Computed values

r²SCAN+rVV10 gives the (01-12) surface of NaCu3Te2 in R3m (remark: may be polar) an E$_{surf}$ of 0.41 J/m^2. r²SCAN predicts that the (103) surface of WReCo2B2 in Pmn21 (no spin) has an E$_{surf}$ of 3.45 J/m^2. Experiment gives ZrO2 (monoclinic, P21/c) a mean surface energy of 3.4 J/m² (surface enthalpy, anhydrous surface, averaged over facets, calorimetry on nanoparticles). r²SCAN predicts that the (100) surface of ZrO$_{2}$ in C2/m, no. 12 has an E$_{surf}$ of 0.73 J/m^2. r²SCAN gives the (310) surface of NiAcSb in F$\bar{4}$3m, no. 216 (non-spin-polarized) an E$_{surf}$ of 0.82 J/m^2. r²SCAN gives the (411) surface of Ca4MgPtSi2 in I4/mcm an E$_{surf}$ of 0.93 J/m^2. r²SCAN gives the (101) surface of Ca3YAlTi3O12 in Pc an E$_{surf}$ of 1.39 J/m^2. r²SCAN predicts that the (100) surface of Ga$_{2}$Co$_{3}$Mn$_{3}$ in Pmmm, no. 47 has an E$_{surf}$ of 1.92 J/m^2. r²SCAN predicts that the (011) surface of SrO$_{2}$ in P1, no. 1 (remark: perhaps lowered by a distortion) has an E$_{surf}$ of 0.58 J/m^2. r²SCAN gives the (001) surface of scheelite VScO$_{4}$ an E$_{surf}$ of 0.70 J/m^2. r²SCAN gives the (100) surface of GaAgS$_{2}$ in P2/m, no. 10 an E$_{surf}$ of 0.19 J/m^2. r²SCAN predicts that the (301) surface of Tc$_{2}$Li$_{4}$ON$_{4}$ in Pmma, no. 51 (remark: may be polar) has an E$_{surf}$ of 1.48 J/m^2. r²SCAN gives the (010) surface of CrV$_{3}$Zr$_{4}$As$_{4}$ in Pm, no. 6 an E$_{surf}$ of 1.92 J/m^2. r²SCAN+U gives the (21$\bar{3}$1) surface of AlCuLa$_{2}$O$_{6}$ in R$\bar{3}$, no. 148 an E$_{surf}$ of 1.49 J/m^2. r²SCAN+rVV10 gives the (010) surface of CdHgO$_{2}$ in C2/m, no. 12 an E$_{surf}$ of 0.97 J/m^2. r²SCAN predicts that the (0001) surface of AlCo$_{4}$Fe$_{2}$Ge in R$\bar{3}$m, no. 166 has an E$_{surf}$ of 2.44 J/m^2. r²SCAN predicts that the (110) surface of TeO2F2 in I41md has an E$_{surf}$ of 0.90 J/m^2. r²SCAN+rVV10 gives the (010) surface of Cu$_{4}$RbCsF$_{12}$ in P2$_{1}$, no. 4 an E$_{surf}$ of 0.60 J/m^2. r²SCAN+D4 gives the (10$\bar{1}$7) surface of Sb$_{2}$As$_{2}$Te$_{3}$ in R$\bar{3}$m, no. 166 an E$_{surf}$ of 0.28 J/m^2. r²SCAN+rVV10 predicts that the (130) surface of La$_{2}$SbTe$_{2}$ in Ibam, no. 72 has an E$_{surf}$ of 0.59 J/m^2. r²SCAN predicts that the (010) surface of Fe$_{2}$VB$_{4}$ in Immm, no. 71 has an E$_{surf}$ of 2.38 J/m^2. r²SCAN+U predicts that the (11$\bar{2}$0) surface of GaFeMnNi$_{3}$O$_{8}$ in R3m, no. 160 has an E$_{surf}$ of 1.72 J/m^2. r²SCAN+rVV10 gives the (001) surface of Bi$_{2}$InCdRb in P2$_{1}$/m, no. 11 an E$_{surf}$ of 0.37 J/m^2. r²SCAN gives the (31$\bar{4}$) surface of ZrBe$_{2}$Y$_{2}$O$_{7}$ in C2/c, no. 15 an E$_{surf}$ of 0.96 J/m^2. r²SCAN gives the (011) surface of GaNiCoAs in Pmn2$_{1}$, no. 31 an E$_{surf}$ of 1.50 J/m^2. r²SCAN gives the (111) surface of full-Heusler AlTaFe$_{2}$ (non-spin-polarized) (remark: may be polar) an E$_{surf}$ of 3.82 J/m^2. r²SCAN gives the (212) surface of V4MnFe3 in P-4m2 an E$_{surf}$ of 2.56 J/m^2. r²SCAN predicts that the (0001) surface of Os$_{3}$Zr$_{3}$Si$_{2}$B in P$\bar{6}$2m, no. 189 has an E$_{surf}$ of 2.68 J/m^2. r²SCAN predicts that the (101) surface of VInO$_{4}$ in I4$_{1}$/amd, no. 141 has an E$_{surf}$ of 0.75 J/m^2. When Al2O3 (R-3c) is measured, the mean surface energy is 1 J/m² (from equilibrium with liquid nickel, sessile drop). r²SCAN predicts that the (0001) surface of alpha-Al$_{2}$O$_{3}$ in R$\bar{3}$c, no. 167 has an E$_{surf}$ of 1.88 J/m^2. r²SCAN gives the (001) surface of Rh$_{2}$Mn$_{2}$H in Cmce, no. 64 an E$_{surf}$ of 1.56 J/m^2. r²SCAN+U+rVV10 gives the (011) surface of MnGa2Cl8 in Pc an E$_{surf}$ of 0.17 J/m^2. r²SCAN gives the (01$\bar{1}$5) surface of Cd$_{2}$AuCs in R3m, no. 160 an E$_{surf}$ of 0.38 J/m^2.